DFT results

## Pnnm Ti2Se(100) on a Fm-3m potassium iodide (100) substrate
r²SCAN+rVV10 results
remark: this method failed a lab check: work of separation
interfacial work of separation: 0.52 J m⁻²

## R3m molybdenum disulfide (0001) on an I4/mmm Sr3Ti2O7(001) substrate
r²SCAN+rVV10 results
interfacial work of separation: 0.44 J m⁻²
minimum atom–atom distance between film and substrate: 3.21 angstrom
interface dipole potential: 0.83 eV